trigonal LiSTl (P3m1) / DFT (r2SCAN) / volume per atom: 25 Å³/atom
Ta3NbN4 (P-6m2) / DFT (r2SCAN) / volume per atom: 11 Å³/atom
tetragonal Al2Ga2La (I4/mmm) / vdW-DF3-opt2 / volume per atom: 20 Å³/atom
tetragonal NbSi4V4 (I4/m) / DFT (r2SCAN) / volume per atom: 14 Å³/atom
trigonal B2C8HgN8 (P-3m1), -1.5% isotropic strain within the (0001) plane / PET-MAD-S 1.6+D3(BJ) (machine-learned potential) / volume per atom: 16 Å³/atom
HfAu4Ga (Cmmm) / DFT (PBEsol) / volume per atom: 17 Å³/atom
rhombohedral PdPtSr2 (R3m) / DFT (PBEsol) / volume per atom: 32 Å³/atom
Zn2GaAl2 (P-3m1) / DFT (PBEsol) / volume per atom: 17 Å³/atom